DFT results

Q: What does r2SCAN with HSE06 band edges give for La substituting for Ca (La_Ca) in monoclinic CaAlSiO4F (C2/c) (remark: further charges may be stable)?
A: The unpaired electrons (charge +1) is 0.00 and the unpaired electrons (charge 0) is 1.

Q: What does r2SCAN with HSE06 band edges give for interstitial Mg in MgTa2O6 (Pbcn) (remark: further charges may be stable)?
A: The unpaired electrons (charge +2) is 0.00, the unpaired electrons (charge +1) is 1 and the unpaired electrons (charge 0) is 2.

Q: What does r2SCAN with HSE06 band edges give for a Sr-site vacancy (v_Sr) in monoclinic SrSnV2O8 (C2/c) (in the growth that favours it most) (remark: further charges may be stable)?
A: The formation energy with Fermi level in mid gap is 2.54 eV.

Task: estimate the r²SCAN result for a (111) slab of Heusler Pd2TiSn (Fm-3m) (terminated by half a plane of Sn, with Pd beneath).
Answer: outer atoms move out from slab middle (Sn) -0.26 Å

Task: estimate the HSE result for Y substituting for Al next to Cl substituting for O (Y_Al–Cl_O) in sapphire (Al2O3) (remark: the host may rearrange around Cl_O–Y_Al(-1)).
Answer: net spin moment (charge -1) 0 μB

Task: estimate the HSE result for Si on C's site next to interstitial C in 4H-SiC (P63mc) (remark: Si_C–C_i(+2) has rearranged away from the named sites).
Answer: binding energy (positive if they attract) (Si_C(0) + C_i(+2) → Si_C–C_i(+2)) 3.24 eV

Q: What does r2SCAN with HSE06 band edges give for Ti substituting for Ta (Ti_Ta) in monoclinic Ba2LaTaO6 (C2/m) (in the growth that favours it most)?
A: The formation energy with Fermi level in mid gap is 0.13 eV.

Task: estimate the r²SCAN result for a (110) slab of tetragonal Ag3PO4 (I-42m) (terminated by half a plane of Ag, with O beneath).
Answer: surface energy 0.45 J/m²

Q: What does r2SCAN with HSE06 band edges give for Li substituting for Sr (Li_Sr) in orthorhombic SrBiO2Br (Cmcm) (in the growth that favours it most) (remark: further charges may be stable)?
A: The formation energy with Fermi level in mid gap is -0.15 eV.

Q: What does r²SCAN give for a single Ge ↔ Si site swap in orthorhombic ordered TiGe1.5Si0.5 (Pmma) (charge: 0)?
A: The energy to exchange two nearby atoms is -0.08 eV.

Task: estimate the r²SCAN result for P in dilute solid solution in monoclinic Ni3PdSi4 (P21/m) (remark: it replaces Si).
Answer: heat of solution at saturation 0.37 eV and change of volume -0.2 Å³ per solute atom

Q: What does HSE give for a (100) slab of tetragonal BaPt2S3 (P41212) (Pt-terminated, with S beneath, from the bulk band edges)?
A: The ionization potential is 4.95 eV.

Task: estimate the HSE result for a (011) slab of triclinic NbVF6 (P-1) (F-terminated, with 2 F beneath, from the bulk band edges).
Answer: ionization potential 5.68 eV

Q: What does HSE give for a (10-10) slab of rhombohedral CsGeCl3 (Cl-terminated, with CsGe beneath, from the bulk band edges)?
A: The electron affinity is 2.93 eV.

Q: What does r2SCAN with HSE06 band edges give for Ti substituting for Ta (Ti_Ta) in natrotantite (Na2Ta4O11) (site 18e at 0.36 0 0.25)?
A: The transition level above valence band (-1/-2) is 4.57 eV and the transition level below conduction band (-1/-2) is 0.44 eV.

Q: What does r2SCAN+rVV10 with HSE06 band edges give for F substituting for Te (F_Te) in orthorhombic Ag2GeTe2S (Cmc21) (in the growth that favours it most)?
A: The formation energy with Fermi level at valence band top (charge +1) is 0.71 eV, the formation energy with Fermi level at valence band top (charge 0) is 1.19 eV and the formation energy with Fermi level at valence band top (charge -1) is 1.28 eV.

Task: estimate the r2SCAN+U result for a disordered solid solution of GdGa0.875Ti0.125O3 (Pnma).
Answer: energy of formation -3.09 eV per atom

Task: estimate the HSE result for LaBi3O4I4 (Amm2).
Answer: computed layer band gap 2.53 eV

Task: estimate the r2SCAN+rVV10 result for rhombohedral TbBr (R-3m).
Answer: layer thickness between outermost nuclei 6.56 Å, layer strain when freed 0.0 %, layer spacing in the crystal 9.73 Å and shortest contact between layers 3.86 Å

Task: estimate the r²SCAN result for the (101) surface of YMnRuGe2 (I-4m2) (ending in half a plane of Y over Mn and, on the other side, ending in half a plane of Y over Ru).
Answer: mean surface energy 1.83 J/m² and mean tensile surface stress averaged over directions -0.1 N/m

Task: estimate the r2SCAN+rVV10 result for chalcopyrite CdSnP2.
Answer: energy of formation -0.16 eV per atom
Experimentally, CdSnP2 (I-42d) has a formation enthalpy of -0.233 eV/atom.

Task: estimate the r²SCAN result for a (101) slab of tetragonal CsSbClF3 (I-42m) (terminated by half a plane of F, with half a plane of F and F beneath, from the bulk band edges).
Answer: ionization potential 6.81 eV

Task: estimate the HSE result for a (0001) slab of rhombohedral CoMoF6 (R-3) (terminated by 3 F, with Mo beneath, from the bulk band edges).
Answer: electron affinity 5.95 eV

Q: What does r2SCAN with HSE06 band edges give for an interstitial H atom (H_i) in tetragonal ordered BeTe0.75Se0.25 (P-4m2)?
A: The transition level above valence band (+1/-1) is 0.94 eV and the transition level below conduction band (+1/-1) is 1.69 eV.

Task: estimate the r²SCAN result for a (120) slab of orthorhombic ZrMo2O8 (O-terminated, with O, O (out of MoO), half a plane of O, MoO, Mo (out of MoO), Zr and O beneath, from the bulk band edges).
Answer: electron affinity 5.51 eV

Q: What does r²SCAN give for a (121) slab of tetragonal NiPt4 (I4/m) (NiPt4-terminated, with NiPt4 beneath)?
A: The surface energy is 1.67 J/m².

Task: estimate the r²SCAN result for a (011) slab of monoclinic RbH2PO3 (P21/c) (H-terminated, with H and O beneath, from the bulk band edges).
Answer: ionization potential 6.80 eV

Q: What does HSE give for a (110) slab of tetragonal ordered Mg0.5Zn0.5SiAs2 (I-4) (MgSiAs2-terminated, with As beneath, from the bulk band edges)?
A: The electron affinity is 3.50 eV.

Task: estimate the r²SCAN result for a (001) slab of tetragonal Sc2PdCu (P4/mmm) (Cu-terminated, with Sc beneath).
Answer: work function 4.41 eV

Task: estimate the HSE result for Cl substituting for S (Cl_S) in monoclinic Bi2AsS2 (C2/m) (site 4i at 0.47 0 0.76).
Answer: transition level above valence band (+1/0) 0.68 eV and transition level below conduction band (+1/0) 0.00 eV

Task: estimate the r2SCAN with HSE06 band edges result for a Ca-on-vanadium antisite (Ca_V) in orthorhombic Ca2VO4Cl (Pbcm) (in the growth that favours it most).
Answer: formation energy with Fermi level at valence band top (charge -3) 13.47 eV

Task: estimate the r²SCAN result for a random alloy of MgSi0.5Ge0.5P2 (I-42d).
Answer: mean nearest neighbour distances (Si–P) 2.26 Å and mean nearest neighbour distances (Ge–P) 2.33 Å